DFT results

r²SCAN run on SnAu3Pd4(100) surface (space group I4/mmm), 4.2 Å thick layer finished: workfunction = 4.91 eV
HSE12s run on TiNb4C4 (space group I4/m), (001) surface, 4.4 Å film (remark: doubtful) finished: workfunction = 3.28 eV
r²SCAN run on SrNi4P2, (001) film, about 9 Å thick (on the ordered crystal's own axes), with Ca for the outermost Sr finished: workfunction = 4.00 eV
optPBE-vdW run on Ta6Mo5Co (space group Immm), (001) surface, 6.7 Å film finished: workfunction = 4.94 eV
HISS run on Pd7Pt2(11-20) surface (space group P-31m), 7.1 Å thick layer finished: workfunction = 5.25 eV
HSE run on GeP, neutral P vacancy (V_P) in a sheet, 48 atoms per supercell (remark: doubtful: a missing or small moment may come from starting with too little spin, or none) finished: workfunction = 5.18 eV
HSE run on ZrHf4Se8Te2, neutral Se vacancy (V_Se) (site 8 of 8) in a sheet, 30 atoms per supercell (remark: doubtful) finished: workfunction = 4.64 eV
GGA-PBEsol run on Ta2WB2 (space group P4/mbm), (100) surface, 15.2 Å film finished: workfunction = 4.36 eV
GGA-PBEsol run on RhTa4, thin film exposing the (110) face, parent-cubic {310} orientation, thickness of about 10 Å, with replacement of the outermost tantalum by titanium finished: workfunction = 3.73 eV
GGA-PBEsol run on Mg8SiSn3, thin film exposing the (111) face, roughly 12 Å in thickness, outermost Mg sites occupied by Hg finished: workfunction = 4.26 eV
rMS-RPBEl run on pyrite-type PtO2(111) surface, 8.5 Å thick layer finished: workfunction = 6.47 eV
GGA-PBEsol run on Mn5Nb4Ta(101) surface (space group P4/mmm), 5.9 Å thick layer finished: workfunction = 3.97 eV
HSE run on WZr2Si2(100) surface (space group P4/mbm), 6.7 Å thick layer finished: workfunction = 3.88 eV
LDA run on ZrTiSn (space group I4/mmm), (001) surface, 7.8 Å film finished: workfunction = 3.47 eV
r²SCAN run on FeMnB2(010) surface (space group Amm2), 7.2 Å thick layer finished: workfunction = 4.29 eV
mTASK run on AgAs2(001) surface (space group P21/c), 7.7 Å thick layer finished: workfunction = 4.82 eV
GGA-PBEsol run on Au6Ag5Cu (space group Immm), (001) surface, 12.1 Å film finished: workfunction = 4.70 eV
r²SCAN run on Ru5Cr(010) surface (space group Cm), 4.0 Å thick layer finished: workfunction = 4.39 eV
HISS+SOC run on In3Au, thin film exposing the (100) face, roughly 10 Å in thickness, outermost In sites occupied by Ag (remark: doubtful: the cells may differ in a second way, such as a distortion that only some of them made, so their differences needn't come from the stated change) finished: workfunction = 4.46 eV
vdW-DF-cx run on AlGaIrCa(11-20) surface (space group R3m), 12.8 Å thick layer finished: workfunction = 3.71 eV
mBEEF run on Ir3Ru(110) surface (space group P4/mmm), 9.5 Å thick layer finished: workfunction = 5.55 eV
HSE run on Ni7Pd3(100) surface (space group C2/m), 12.7 Å thick layer finished: workfunction = 4.17 eV
GGA-PBEsol run on PdNi (space group P3m1), (11-20) surface, 4.0 Å film finished: workfunction = 4.77 eV
HISS run on Al4RhIr, thin film exposing the (010) face, slab thickness of about 7 Å, indexed in the ordered cell, Al atoms nearest the surface replaced with Pt finished: workfunction = 5.26 eV
r²SCAN run on NiTiBaAs2(100) surface (space group I-4m2), 10.0 Å thick layer finished: workfunction = 3.75 eV
r²SCAN+rVV10 run on AlAgZr(11-20) surface (space group P63/mmc), 4.5 Å thick layer finished: workfunction = 4.39 eV
HISS run on Zn4Sc5La, thin film exposing the (101) face, slab thickness of about 10 Å, indexed in the ordered cell, Sc atoms nearest the surface replaced with Mg finished: workfunction = 3.53 eV
HSE run on GaZr2C(11-20) surface (space group R3m), 4.9 Å thick layer finished: workfunction = 3.25 eV
GGA-PBEsol run on Ru2ZrSi2, thin film exposing the (100) face, slab thickness of about 8 Å, indexed in the ordered cell, Ru atoms nearest the surface replaced with Ni finished: workfunction = 4.69 eV
GGA-PBEsol run on Pd5V4, thin film exposing the (001) face, roughly 7 Å in thickness, outermost Pd sites occupied by Pt finished: workfunction = 4.81 eV
GGA-PBEsol run on BiRuO4(001) surface (space group P21/c), 7.3 Å thick layer finished: workfunction = 4.97 eV
r²SCAN run on Ni2MgSi2(100) surface (space group I4/mmm), 7.6 Å thick layer finished: workfunction = 4.67 eV